[DFT (r2SCAN)] Sb atom occupying an Nb site in amorphous Ni₆₀Nb₄₀, sample mean, one value per site (remark: not checked against measurements; a learned potential made the glass; only 1 site gave a value; sites were chosen for an easy hop of the host's atom): dopant–vacancy pair binding energy, adjacent Nb vacancy, positive if attractive = -0.02 eV, Em into a neighbouring V_Nb = 0.41 eV